{"formula": "CuMnBiSe3", "sg": "P2_1/m", "case": "(010) face, 7.9 Å film", "xc": "DFT (r2SCAN)", "remark": "not the ground state", "EA [eV]": 4.27}
{"formula": "nickel dioxide (NiO2)", "case": "oxygen-site fluorine in a sheet, 1 in 24", "xc": "DFT (PBEsol)", "EA [eV]": 6.91}
{"formula": "Bi2S2Se", "sg": "Immm", "case": "(010) face, 8.3 Å film", "xc": "hybrid DFT (HSE06)", "EA [eV]": 4.39}
{"formula": "BaAg4As2", "sg": "P4_2/mnm", "case": "(001) face, 4.3 Å film", "xc": "vdW-DF2", "EA [eV]": 1.49}
{"formula": "Ta2VO6", "sg": "P-31m", "case": "(11-20) face, 10.3 Å film", "xc": "hybrid DFT (HSE06)", "EA [eV]": 3.83}
{"formula": "Hf2ZrS4Se2", "sg": "C2", "case": "2D slab, 1 layer", "xc": "DFT-LDA", "EA [eV]": 5.44}
{"formula": "cotunnite-type MnF2", "sg": "Pnma", "case": "(001) surface, 13.7 Å film", "xc": "vdW-DF2", "remark": "not the ground state", "EA [eV]": 4.31}
{"formula": "Sr2ZnPAs", "sg": "Cmc21", "case": "(110) surface, 8.2 Å film", "xc": "DFT (PBEsol)", "EA [eV]": 1.97}
{"formula": "AgCl", "case": "(001) film, about 8 Å thick", "xc": "DFT-LDA", "EA [eV]": 4.41}
{"formula": "Rb2NbO3F", "sg": "I4mm", "case": "(100) surface, 4.0 Å film", "xc": "DFT (PBEsol)", "EA [eV]": 1.01}
{"formula": "Cs2ReFBr5", "sg": "I4mm", "case": "(100) face, 11.2 Å film", "xc": "hybrid DFT (HSE06)", "remark": "not the ground state", "EA [eV]": 4.00}
{"formula": "In3Al2P4As", "sg": "Imm2", "case": "(100) face, 8.1 Å film", "xc": "DFT (PBEsol)", "EA [eV]": 4.17}
{"formula": "Li2TeS3", "sg": "P2_1/c", "case": "(001) face, 3.8 Å film", "xc": "DFT (PBEsol)", "EA [eV]": 3.98}
{"formula": "YHOS", "sg": "P21/m", "case": "(010) surface, 7.7 Å film", "xc": "DFT (r2SCAN)", "EA [eV]": 1.95}
{"formula": "Mg2SeTe", "sg": "R-3m", "case": "(11-20) face, 6.0 Å film", "xc": "hybrid DFT (HSE06)", "EA [eV]": 4.29}
{"formula": "KCoCl3", "case": "(10-10) thin film, about 12 Å thick (on the ordered crystal's own axes), with Cs for the outermost K", "xc": "DFT (r2SCAN)", "EA [eV]": 3.40}
{"formula": "RhPoBr", "case": "2D slab", "xc": "DFT (PBEsol)", "EA [eV]": 3.98}
{"formula": "RbScS2", "sg": "R-3m", "case": "(11-20) face, 11.4 Å film", "xc": "HISS", "EA [eV]": 1.79}
{"formula": "RbMo3Se3", "sg": "P6_3/m", "case": "(0001) face, 8.9 Å film", "xc": "DFT (r2SCAN)", "EA [eV]": 4.15}
{"formula": "CsAcTe2", "sg": "R-3m", "case": "(11-20) face, 4.8 Å film", "xc": "DFT (r2SCAN)", "EA [eV]": 2.15}
{"formula": "Al2TeSe", "case": "sheet", "xc": "DFT (r2SCAN)", "EA [eV]": 3.20}
{"formula": "Rb2NiBr4Cl2", "sg": "I4/mmm", "case": "(101) face, 17.3 Å film", "xc": "DFT (r2SCAN)", "EA [eV]": 5.88}
{"formula": "Cs2NiCl5", "sg": "I4mm", "case": "(100) surface, 18.0 Å film", "xc": "hybrid DFT (HSE06)", "EA [eV]": 5.65}
{"formula": "Mg2HgZn2Te5", "sg": "Imm2", "case": "(100) surface, 6.7 Å film", "xc": "SOGGA", "EA [eV]": 3.56}